Calculated properties

Compound; System; Theory; Remark; Result
α-cristobalite SiO2(101) with 4.9 single silanols per nm²; "O atom (in C4H12NO3Si; bonded to O and Si; accepting an H bond from O) of the adsorbed product of the step O-SiH2(NEt2)* + O3 → O-SiH(NEt2)(OOOH)* (earlier: SiH2(NEt2)2 binds at O-H and loses NEt2 as HNEt2), coverage 0.61 per nm²"; r²SCAN ΔSCF on r²SCAN+rVV10 geometries; "its lab check passed, but had no case like this; the product may have lower forms; less sure, as electrons probably drifted into a level that the hole pulls down"; "BE(O 1s) relative to E_vac of the surface prior to adsorption (single-line experimental calibration) 538.75 eV; binding energy offset of the oxygen 1s photoemission peak from the substrate's own peak 0.78 eV; final-state (screening) contribution to the O 1s binding energy shift from the substrate line -0.79 eV"
amorphous HfO2 with 6.7 OH per nm²; O atom (bonded to S, and to Hf of the surface) of intact adsorbed SO2, coverage 0.84 per nm²; PBEsol ΔSCF on r²SCAN+rVV10 geometries; "its lab check passed, but had no case like this; one small patch, and a learned potential made the glass"; "BE(O 1s) relative to E_vac of the surface prior to adsorption (single-line experimental calibration) 535.73 eV; binding energy offset of the oxygen 1s photoemission peak from the substrate's own peak 1.22 eV"